{"formula": "galena (PbS)", "sg": "Fm-3m, cubic", "case": "Rh dopant on a Pb site", "xc": "r²SCAN+rVV10", "dNN(Rh–S) at q = +1 [angstrom]": 2.47, "rhodium displacement from the lattice site in the +1 charge state [angstrom]": 0.01, "dNN(Rh–S) at q = 0 [angstrom]": 2.47, "rhodium displacement from the lattice site in the 0 charge state [angstrom]": 0.03, "dNN(Rh–S) at q = -2 [angstrom]": 2.33, "rhodium displacement from the lattice site in the -2 charge state [angstrom]": 1.45}